Simulation summary

crystal & symmetry & system & theory & result \\
\hline
α-cristobalite SiO2(101) slab with single (Q3) silanols at a coverage of 4.9 nm⁻² & - & Si atom (in a molecule with no bond to the surface; bonded to 3 O and C) of intact adsorbed (3-aminopropyl)triethoxysilane, at a coverage of 0.61/nm² & r2SCAN on r2SCAN+rVV10 geometries & net Bader charge of the silicon atom in the ground state 3.09 e; net Bader charge of the core-ionized silicon atom, core-hole charge included 2.94 e; Bader electrons gained by the adsorbate upon core-hole creation (overestimates the charge transfer) 0.05 \\
4H-SiC & P63mc & Mo_i, 4H polytype, charge 0, atom: Si with 4 C at 1.78 to 2.02 Å and 1 Mo at 2.20 Å, 2.2 Å from the defect & r²SCAN & net Bader charge on Si in the ground state 2.60 e; Bader charge difference Δq of Si (defective minus pristine crystal) -0.13 e \\